{"compound": "α-cristobalite SiO2(101) with 4.9 single silanols per nm²", "system": "O atom (in a molecule with no bond to the surface; bonded to B and C; accepting an H bond from O; one of 3 alike) of intact adsorbed B(OEt)3, coverage 0.61 per nm²", "method": "PBEsol ΔSCF on r²SCAN+rVV10 geometries", "remark": "not checked against measurements", "core-level O 1s binding-energy shift (relative to O bonded to B and C in gaseous B(OEt)3) [eV]": 0.86}
{"compound": "amorphous indium gallium zinc oxide with an atomic ratio of In:Ga:Zn = 5:1:6", "system": "O atom (of those within 4 Å) whose 1s level changes most at an O vacancy holding one H (charge +1)", "method": "r²SCAN ΔSCF", "remark": "not checked against measurements; a learned potential made the glass; without the cell's charged background, about 0.2 eV higher per unit of positive charge; some sites include a lasting rearrangement of the glass", "core-level O 1s binding-energy shift (relative to its element's mean in the defect-free film, mean over 21 sites) [eV]": 0.15, "core-level O 1s binding-energy shift (relative to its element's mean in the defect-free film, lowest of 21 sites) [eV]": -0.67, "core-level O 1s binding-energy shift (relative to its element's mean in the defect-free film, highest of 21 sites) [eV]": 0.78, "core-level O 1s binding-energy shift (relative to its element's mean in the defect-free film, mean over the 3 sites where it's bonded to 2 In and 1 Ga) [eV]": 0.26, "core-level O 1s binding-energy shift (relative to its element's mean in the defect-free film, mean over the 3 sites where it's bonded to 2 In and 1 Zn) [eV]": 0.07, "core-level O 1s binding-energy shift (relative to its element's mean in the defect-free film, mean over the 7 sites where it's bonded to 1 In and 3 Zn) [eV]": 0.12}
{"compound": "amorphous In-Ga mixed oxide with a molar In-to-Ga ratio of 1:1", "system": "O atom (neighbours Ga at 1.84 Å (which has 4 O), Ga at 1.84 Å (4 O), In at 2.16 Å (6 O); 3.86 Å from the defect) at an O vacancy (charge 0; the missing O was bonded to 1 In and 2 Ga; nearest metals Ga at 1.4 Å, In at 1.9 Å, Ga at 2.2 Å, In at 3.6 Å and Ga at 3.7 Å)", "method": "LAK ΔSCF on r²SCAN geometries", "remark": "not checked against measurements; a learned potential made the glass", "core-level O 1s binding-energy shift (relative to its element's mean in the defect-free film) [eV]": 0.44}
{"compound": "amorphous SiO2 on amorphous InGaZnO4 (model 2)", "system": "O atom (bonded to 2 Si at 1.61 to 1.62 Å with an angle of 138°; 3.1 Å from the defect's centre; 2.3 Å into the amorphous SiO2 from the interface) at an O vacancy with added F (charge +1; 0.5 Å into the amorphous SiO2 from the interface) in a stack", "method": "HSE06 ΔSCF", "remark": "atoms' shifts narrowly missed their lab check; one small model of the interface; includes a wider rearrangement of the stack; includes this model's interface dipole", "core-level O 1s binding-energy shift (relative to the mean line inside the amorphous InGaZnO4 without the defect) [eV]": 2.39}
{"compound": "bare (111)-oriented silver surface", "system": "O atom (in ClMoO2; bonded to Mo, and to Ag of the surface) of the adsorbed product of the step MoO2Cl2 → MoO2Cl* + Cl*, θ = 0.87 nm⁻²", "method": "RPBE ΔSCF on r²SCAN+rVV10 geometries", "remark": "not checked against measurements; the product may have lower forms", "core-level O 1s binding-energy shift (relative to O bonded to Mo in gaseous MoO2Cl2, after adding the adsorbate-free surface's work function) [eV]": -3.99}
{"compound": "amorphous indium gallium zinc oxide with an atomic ratio of In:Ga:Zn = 2:1:2", "system": "O atom (of a hydroxyl; neighbours Zn at 1.99 Å (which has 4 O), Ga at 2.05 Å (6 O), Zn at 2.08 Å (5 O); H at 0.969 Å; 0.97 Å from the defect) at interstitial H (charge +1; as a hydroxyl; nearest metals Zn at 2.3 Å, Ga at 2.5 Å, Zn at 2.5 Å, In at 2.7 Å and Ga at 2.9 Å)", "method": "HSE06 ΔSCF on r²SCAN geometries", "remark": "a learned potential made the glass; without the cell's charged background, about 0.2 eV higher per unit of positive charge", "core-level O 1s binding-energy shift (relative to its element's mean in the defect-free film) [eV]": 1.37}
{"compound": "amorphous Ga-Zn mixed oxide with a molar Ga-to-Zn ratio of 1:1", "system": "O atom (neighbours Ga at 1.79 Å (which has 4 O), Zn at 1.92 Å (4 O), Zn at 2.05 Å (5 O); 2.67 Å from the defect) at interstitial H (charge -1; as H on metal; nearest metals Ga at 1.6 Å, Zn at 1.7 Å, Zn at 2.7 Å, Ga at 2.7 Å and Ga at 3.2 Å)", "method": "HSE06 ΔSCF on r²SCAN geometries", "remark": "not checked against measurements; a learned potential made the glass; usually not the lowest form at this charge; includes a lasting rearrangement of the glass; without the cell's charged background, about 0.2 eV higher per unit of positive charge", "core-level O 1s binding-energy shift (relative to its element's mean in the defect-free film) [eV]": -0.75}
{"compound": "bare h-La2O3(0001)", "system": "surface O atom (bonded to 3 La, and to Hf of the adsorbate; 0.2 Å above the adsorbate-free surface's top heavy atom) beside intact adsorbed Hf(NMe2)4, θ = 0.83 nm⁻²", "method": "HSE06 ΔSCF on r²SCAN+rVV10 geometries", "remark": "its lab check passed, but had no case like this; the substrate's O line converged slowly; a little less sure, as it converged slowly", "core-level O 1s binding-energy shift (relative to the substrate's own line) [eV]": 0.72}
{"compound": "amorphous In-Ga-Zn oxide (In:Ga:Zn = 2:3:1)", "system": "O atom (neighbours Ga at 1.82 Å (which has 4 O), Ga at 1.85 Å (5 O), In at 2.22 Å (6 O)), defect-free, quenched sample 3", "method": "HSE06 ΔSCF on r²SCAN geometries", "remark": "not checked against measurements; a learned potential made the glass", "core-level O 1s binding-energy shift (relative to its element's mean in the defect-free film) [eV]": -0.26}
{"compound": "amorphous In-Ga-Zn oxide (In:Ga:Zn = 1:4:1)", "system": "O atom (of a hydroxyl; neighbours Ga at 2.03 Å (which has 5 O), Ga at 2.06 Å (5 O), In at 2.49 Å (5 O); H at 0.983 Å; 0.98 Å from the defect) at interstitial H (charge -1; as a hydroxyl; nearest metals Ga at 2.4 Å, Ga at 2.5 Å, Ga at 2.6 Å, Ga at 3.0 Å and In at 3.1 Å)", "method": "r²SCAN ΔSCF", "remark": "a learned potential made the glass; metals trap two of the electrons, and in HSE06 such forms are almost never as stable as charge +1; without the cell's charged background, about 0.2 eV higher per unit of positive charge", "core-level O 1s binding-energy shift (relative to its element's mean in the defect-free film) [eV]": 1.31}
{"compound": "amorphous Al2O3 sandwiched between TiN(001) electrodes", "system": "O atom (bonded to 3 Al at 1.73 to 1.82 Å; 2.7 Å from the defect's centre; 3.8 Å into the amorphous Al2O3 from the electrode's outer plane) at interstitial O (1.9 Å into the amorphous Al2O3 from the electrode's outer plane) in a stack", "method": "r²SCAN ΔSCF", "remark": "atoms' shifts narrowly missed their lab check; one small model of the interface; the stack has a lower, rebuilt form; includes a wider rearrangement of the stack", "core-level O 1s binding-energy shift (relative to the same atom without the defect) [eV]": -0.41}
{"compound": "HfZrO4", "space_group": "Pc", "system": "Y on Hf's site next to a vacancy of O, polar orthorhombic phase, Hf and Zr in alternate (001) planes, charge -1, on the O site with 2 Hf at 2.12 to 2.24 Å and 2 Zr at 2.15 to 2.26 Å, atom: O with 1 Zr at 2.05 Å, 1 Hf at 2.07 Å and 1 Y at 2.17 Å, 2.2 Å from the defect", "method": "r²SCAN ΔSCF", "remark": "such values missed their lab check", "core-level O 1s binding-energy shift (relative to the same site in the perfect crystal) [eV]": -0.44, "core-level O 1s binding-energy shift (relative to the mean over O's sites in the perfect crystal) [eV]": -0.66, "initial-state part of the O 1s shift (relative to the same site in the perfect crystal) [eV]": -0.46, "final-state (screening) part of the O 1s shift (relative to the same site in the perfect crystal) [eV]": 0.02}